When Cd₂S₃SeZn₂ (#156) is calculated with rev-vdW-DF2, the hole conductivity effective mass (directional harmonic mean) is 0.297 mₑ. We ran SevenNet-0 (machine-learned potential) on C₃Nb₄Ta₂ (#12) (C2/m ordering, 44% unlike pairs) and found that its average volume per atom is 14.2 Å³/atom. We ran GGA-PBE on CoTe (P63/mmc) and found that its average volume per atom is 17.8 Å³/atom. We ran AM05 on LaLuAl2O6 (R32) and found that its computed smallest direct gap is 4.947 eV.